DFT results

Q: What does r²SCAN+D4 give for ordered Hg0.75Zn0.25I in P-1?
A: The volume per atom is 36.1 Å^3/atom.

Q: What does DFT (r2SCAN) give for YMn2Si2 in I4/mmm?
A: The net magnetization is 0.00 Bohr magnetons per atom.

Task: estimate the r²SCAN+rVV10 result for MgNiO2(OH)2 in P21/c.
Answer: net magnetization 0.00 Bohr magnetons per atom

Task: estimate the r²SCAN+rVV10 result for Li2FeN2 in Ibam.
Answer: mass density 3.25 g cm⁻³, decomposition energy (negative if stable) 39 meV per atom and cohesive energy E_c 4.01 eV per atom

Task: estimate the DFT (PBE) result for RuBe in Pm-3m.
Answer: E_f -0.16 eV per atom

Task: estimate the r²SCAN+rVV10 result for LiC6Br in P-6m2.
Answer: mass density 2.39 g cm⁻³, decomposition energy (negative if stable) 48 meV per atom and cohesive energy E_c 6.56 eV per atom

Task: estimate the r²SCAN+rVV10 result for Zr3Pt3Sb4 in I-43d.
Answer: volume per atom 20.9 Å^3/atom

Task: estimate the DFT (r2SCAN) result for SrCrO2 in P4/mmm.
Answer: maximum local moment m_max 2.73 μB, saturation magnetisation μ_0M_s 0.00 T and FM stabilisation energy against the most favourable competing order -331 meV per magnetic atom

Task: estimate the DFT (r2SCAN) result for Th2AsON in Cmmm.
Answer: mass density 9.58 g cm⁻³, decomposition energy (negative if stable) 25 meV per atom and cohesive energy E_c 6.99 eV per atom

Task: estimate the r²SCAN+rVV10 result for Cs2TiGa2As4 in P42/mcm.
Answer: E_f -0.70 eV per atom

Task: estimate the DFT (PBE) result for Cr2Ni3Ga2B2 in Cmmm.
Answer: volume per atom 10.5 Å^3/atom

Q: What does DFT (r2SCAN) give for Sr2Ni2O3F2 in Fmmm?
A: The computed bandgap is 0.61 eV.